DFT results

Formula; Symmetry; System; Method; Result
monoclinic Sn2HfH8; #12; -; rev-vdW-DF2; density of states within about 0.4 eV of the Fermi energy 0.180 states/eV per atom
tetragonal Fe3Pt12Al; #123; +2.25% (001) biaxial strain, out-of-plane dimension fixed; HISS; "density of states within about 0.4 eV of the Fermi energy 0.301 states/eV per atom; spin polarization P close to the Fermi level -20.07 %; maximum local spin moment 4.043 Bohr magnetons"
tetragonal USbBi; #129; (001) in-plane biaxial strain of +1.2%; PBEsol; "density of states within about 0.4 eV of the Fermi energy 2.295 states/eV per atom; maximum local spin moment 2.011 Bohr magnetons; E_strained − E_unstrained 4.717 meV/atom; average in-plane normal stress (+ tensile, − compressive) 2.113 GPa"
LaSb2; P4/nmm; -; PBEsol; density of states within about 0.4 eV of the Fermi energy 0.712 states/eV per atom
Hf4SnSe8Te2; P3m1; -; LDA; density of states within about 0.4 eV of the Fermi energy 0.155 states/eV per atom
TiRuAl; Amm2; +1.5% uniaxial strain along [001]; PBEsol; "density of states within about 0.4 eV of the Fermi energy 1.000 states/eV per atom; E_strained − E_unstrained 1.857 meV/atom; uniaxial stress (+ tensile, − compressive) 2.829 GPa"
C6H12AgN2O8; P-1; +2.4% biaxial strain in the (001) plane; rVV10; "density of states within about 0.4 eV of the Fermi energy 0.097 states/eV per atom; E_strained − E_unstrained 0.965 meV/atom; average in-plane normal stress (+ tensile, − compressive) 0.700 GPa"
trigonal Ti3VS3Se5; #156; -1.5% strain applied along the [1-100] axis; r²SCAN+D3(BJ); "density of states within about 0.4 eV of the Fermi energy 0.325 states/eV per atom; spin polarization P close to the Fermi level 9.15 %; maximum local spin moment 1.148 Bohr magnetons"